Calculated properties

| compound | space group | functional | result |
|---|---|---|---|
| hexagonal MoP (molybdenum phosphide) | P-6m2 | HSE06, intrinsic part, bands filled at 300 K | spin Hall conductivity in HSE06 280 ħ/e S/cm; spin Hall conductivity in HSE06 with the spin along its own flow 93 ħ/e S/cm |
| triclinic Nb<sub>2</sub>Te<sub>9</sub> | P-1 | r²SCAN+rVV10 | lattice thermal conductivity along a at 300 K by the Boltzmann equation in r2SCAN 0.84 W/(m K); lattice thermal conductivity along b at 300 K by the Boltzmann equation in r2SCAN 0.60 W/(m K); lattice thermal conductivity along c at 300 K by the Boltzmann equation in r2SCAN 0.62 W/(m K); free path beyond which half of the heat is carried at 300 K by the Boltzmann equation in r2SCAN 16.2 nm; mean lattice thermal conductivity with one isotope of each element at 300 K by the Boltzmann equation in r2SCAN 0.77 W/(m K); share of the heat-carrying phonons' scattering that is by four-phonon collisions at 300 K by the Boltzmann equation in r2SCAN 19.4 % |